DFT results

At the DFT (PBEsol) level, PtCs4O4 (C2/m, monoclinic) (+3% biaxial strain in the (001) plane) shows a computed VBM–CBM gap of 0.00 eV. At the r2SCAN meta-GGA level, Zn3LaO4 (Pm-3n, cubic) shows a volumetric mass density of 6.579 g/cc, a nearest-neighbor distance averaged over all atoms of 2.131 Å, a lattice parameter along the a axis of 5.862 Å and a mean bond length between the Zn site and its 4 nearest neighbours of 2.073 Å. According to DFT-LDA, Ag2BaGeSe4 (I-42m, tetragonal) (remark: doubtful: it includes the strain energy of another functional's geometry) has a heat of formation of -0.65 eV/atom. At the HSE06 hybrid DFT level, SrCu2S2 (P-3m1) shows a computed lowest direct bandgap of 2.153 eV. At the rSCAN level, Pt2SnHfS8 (P2/m, monoclinic) (remark: doubtful) shows a directional harmonic mean hole mass ⟨1/m_h*⟩⁻¹ of 0.909 mₑ. According to HSE06 hybrid DFT, Ag3Cu2NiIr (Cm, monoclinic) has a mean atomic volume of 14.4 A^3/atom. At the MACE-MPA-0 (machine-learned potential) level, ZnYSbO (P4/nmm, tetragonal) shows a heat of formation of -1.72 eV/atom. At the rev-vdW-DF2 level, C6H4N2Se (P2_1/c, monoclinic) (at 1.5 GPa) shows a computed lowest direct bandgap of 3.068 eV. According to RPA@r2SCAN, HgI (F-43m) (at 0.5 GPa) has a ΔH relative to I4/mmm of 515.1 meV/atom. According to DFT (PBEsol), RuBa2LiO6 (Fm-3m, cubic) has a θ_D from elastic constants of 401.2 K. At the r2SCAN meta-GGA level, ordered Cd0.25Mg0.75S0.625Te0.375 (P3m1, trigonal) (+1% biaxial strain in the (0001) plane) shows an electron effective mass of 0.29 mₑ. According to optB88-vdW, Sn3GaMg4Ba2 (P-4m2, tetragonal) (remark: doubtful: it includes the strain energy of another functional's geometry) has a heat of formation of -0.55 eV/atom. At the optB88-vdW level, SnZn2SSe2 (Imm2, orthorhombic) shows a DOS near E_F (about ±0.2 eV) of 0.207 states/eV per atom. According to DFT (PBEsol), Cu3Pt2Co (Pmmm, orthorhombic) (+1.5% biaxial strain in the (001) plane) has a net magnetization of 0.40 μB/atom. At the MACE-MPA-0 (machine-learned potential) level, SnGa4Sb2Te (Fmm2, orthorhombic) (+2.4% biaxial strain in the (001) plane) shows a strain energy of 5.553 meV/atom and an avg. in-plane stress (+ = tension) of 1.202 GPa. According to DFT (PBEsol), Co3ZrSc2 (P4/mmm, tetragonal) has a volumetric mass density of 6.622 g/cc, a nearest-neighbor distance averaged over all atoms of 2.665 Å, a lattice parameter along the a axis of 3.111 Å, a lattice constant c of 9.272 Å and a mean bond length between the Sc site and its 8 nearest neighbours of 2.704 Å. At the LAK level, Y4HfRh5 (P4/mmm) shows a computed VBM–CBM gap of 0.00 eV. According to r2SCAN meta-GGA, AgPd2CoMg4 (R-3m, rhombohedral) (remark: not the ground state) has a heat of formation of -0.37 eV/atom. At the HSE06 hybrid DFT level, Cu3CaO4 (Cmmm, orthorhombic) (-1% uniaxial strain along [010]) (remark: doubtful) shows a largest atomic spin magnetic moment of 0.649 μ_B. At the PET-OMat-S (machine-learned potential) level, Pb2Ni2Np (I4/mmm, tetragonal) shows a highest Γ-point phonon frequency of the simulation cell of 209.2 cm^-1. According to PET-OMat-S (machine-learned potential), BiTiZr2 (Cmcm, orthorhombic) (-2.25% uniaxial strain along [001]) (remark: doubtful: it relaxed to a cell whose proportions differ from the given one's by over 8%) has a strain energy of 1.276 meV/atom and a uniaxial stress σ (positive in tension) of -0.795 GPa. According to r2SCAN meta-GGA, Ga6NP4As (P3m1, trigonal) has a heat of formation of -0.38 eV/atom. At the HSEsol level, V2MoSe6 (P1) (P1 order) shows a computed VBM–CBM gap of 0.00 eV. At the DFT (PBEsol) level, LaNiO3 (R-3c) (+1.2% uniaxial strain along [1-100]) shows a strain energy of -0.020 meV/atom and a uniaxial stress σ (positive in tension) of 1.194 GPa.